Within HSE06, PbVO3 (P4/mmm) is found to have a density of states within about 0.4 eV of the Fermi level of 0.311 states/eV per atom.
Within PET-OMat-S (machine-learned potential), ScNi2InN (P4/mmm) is found to have a bulk modulus of 134 GPa.
orthorhombic BeHg3S2Se2 (Cmm2) was studied in r²SCAN, where its volume equals 24.3 Å³/atom.
orthorhombic AuInNi (Imma) was studied in r²SCAN, where its longest distance from Au to its first shell of neighbours equals 3.322 Å.
Within PET-OMat-S (machine-learned potential), orthorhombic Ge5In2Sn3Sr4Zn6 (Fmm2) ((001) plane strained biaxially by +1.5%, remaining dimensions unchanged) is found to have an energy relative to the unstrained cell of 3.154 meV/atom and a mean in-plane stress, positive in tension of 1.377 GPa.
Within optB88-vdW, cubic CaNa3Te4Y (P-43m) is found to have a volume of 38.2 Å³/atom.
tetragonal CuNaPS4 (I-4) was studied in PBEsol (remark: doubtful: the smearing may have much effect on the result), where its net moment equals 0.11 μB/atom.
triclinic AsSc3Te4Zn (P1) was studied in PET-OMAD-S (machine-learned potential), where its energy of formation equals -0.73 eV/atom.
VPd4Si5 (P3m1) was studied in HSE06, where its density of states within about 0.2 eV of the Fermi level equals 0.338 states/eV per atom.
Within r²SCAN, orthorhombic Ag2BaPd (Cmcm) is found to have a density of states within about 0.2 eV of the Fermi level of 0.355 states/eV per atom.
tetragonal IrLaPdSb2 (P4/nmm) (uniaxial strain ε = -4.5% along [001]) was studied in vdW-DF-C09, where its density of states within about 0.2 eV of the Fermi level equals 0.447 states/eV per atom.
monoclinic AsBaFTe2 (C2/m) was studied in r2SCAN+D3(BJ), where its volume equals 29.2 Å³/atom.
monoclinic C3InN6Sc (Cm) was studied in r²SCAN, where its mean electron mass equals 1.20 m_e.
orthorhombic Te3W (Cmcm) (lattice fixed to that of NbTe3) was studied in BEEF-vdW, where its density of states within about 0.2 eV of the Fermi level equals 0.534 states/eV per atom.
Within PET-OMat-S (machine-learned potential), tetragonal CoPt6Sn (P4/mmm) ((001) plane strained biaxially by +1%) is found to have an energy relative to the unstrained cell of 1.698 meV/atom and a mean in-plane stress, positive in tension of 1.687 GPa.
Within rev-vdW-DF2, monoclinic ZrS3 (zirconium trisulphide) (P21/m) (-2.25% strain along [001], no Poisson relaxation) (remark: doubtful: the result may have an error that comes from the set-up or the analysis) is found to have a mean electron mass of 0.80 m_e.